AgPdO2 in P2/m, electron carriers; HSE06 + SOC; S at carrier concentration 1e+18 cm⁻³ and T = 900 K: -663 uV/K; S at carrier concentration 1e+19 cm⁻³ and T = 900 K: -481 uV/K; S at carrier concentration 1e+20 cm⁻³ and T = 900 K: -285 uV/K; S at carrier concentration 1e+21 cm⁻³ and T = 900 K: -116 uV/K
SrZnOTe in P6_3mc; DFT-r2SCAN; longitudinal piezoelectric e constant maximised over direction: 0.38 C/m²; longitudinal piezoelectric d constant maximised over direction: 6.5 pC/N; largest piezoelectric shear constant d: 15.4 pC/N; absolute value of the hydrostatic piezoelectric charge coefficient: 2.8 pC/N; max. longitudinal piezo voltage constant g: 64.2 mV m/N; square of the maximum thickness-mode electromechanical coupling factor: 1.7 %